DFT results

tetragonal Cu2CdO4 (space group I4_1/a, No. 88), temperature: 900, bands: hse06, carriers: electrons, doping: 19
functional: perturbation theory (r²SCAN)
electronic relative permittivity ε_el provided to AMSET: 9.7

tetragonal CaSn4Te5 (space group I4/m, No. 87), temperature: 600, bands: hse06, carriers: electrons, doping: 19
functional: perturbation theory (r²SCAN)
electronic relative permittivity ε_el provided to AMSET: 30.3

tetragonal BeGeAs2 (space group I-42d, No. 122)
functional: perturbation theory (r²SCAN)
electronic relative permittivity ε_el provided to AMSET: 11.2

rhombohedral Mg3MoO6 (space group R3, No. 146)
functional: perturbation theory (r²SCAN)
electronic relative permittivity ε_el provided to AMSET: 4.3

rhombohedral Ag2HfO3 (space group R3c, No. 161), temperature: 900, bands: hse06, carriers: electrons, doping: 19
functional: perturbation theory (r²SCAN)
electronic relative permittivity ε_el provided to AMSET: 5.3

Tl2CuZnScTe4 (space group R3m), temperature: 600, bands: hse06, carriers: holes, doping: 19
functional: perturbation theory (r²SCAN)
electronic relative permittivity ε_el provided to AMSET: 10.4

monoclinic ordered GeAs1.5P0.5 (space group Cm, No. 8), temperature: 900, bands: hse06, carriers: holes, doping: 19
functional: perturbation theory (r²SCAN)
electronic relative permittivity ε_el provided to AMSET: 12.3

trigonal Rb2BaPb2UO9 (space group P-3c1, No. 165), temperature: 900, bands: hse06, carriers: electrons, doping: 19
functional: perturbation theory (r²SCAN)
electronic relative permittivity ε_el provided to AMSET: 5.8

orthorhombic Sc2Te3 (space group Fddd, No. 70), temperature: 600, bands: hse06, carriers: holes, doping: 19
functional: perturbation theory (r²SCAN)
electronic relative permittivity ε_el provided to AMSET: 11.2

SnSb2Te4 (space group R-3m), temperature: 600, bands: hse06, carriers: holes, doping: 19
functional: perturbation theory (r²SCAN)
electronic relative permittivity ε_el provided to AMSET: 41.1

Zn2AuInTe4 (space group Pmn21)
functional: perturbation theory (r²SCAN)
electronic relative permittivity ε_el provided to AMSET: 9.9

MgCd2Sb6 (space group F222), temperature: 600, bands: hse06, carriers: electrons, doping: 19
functional: perturbation theory (r²SCAN)
electronic relative permittivity ε_el provided to AMSET: 16.1

CuAsTeSe (space group Pnma), temperature: 600, bands: hse06, carriers: holes, doping: 19
functional: perturbation theory (r²SCAN)
electronic relative permittivity ε_el provided to AMSET: 17.4

orthorhombic Cu4MgNb2Te8 (space group C222, No. 21), temperature: 600, bands: hse06, carriers: holes, doping: 19
functional: perturbation theory (r²SCAN)
electronic relative permittivity ε_el provided to AMSET: 7.5

orthorhombic CsNaGa2Sb8 (space group Pmn2_1, No. 31), temperature: 600, bands: hse06, carriers: electrons, doping: 19
functional: perturbation theory (r²SCAN)
electronic relative permittivity ε_el provided to AMSET: 12.1

trigonal BiCuTe2 (space group P3m1, No. 156), temperature: 300, bands: hse06, carriers: holes, doping: 19
functional: perturbation theory (r²SCAN)
electronic relative permittivity ε_el provided to AMSET: 26.5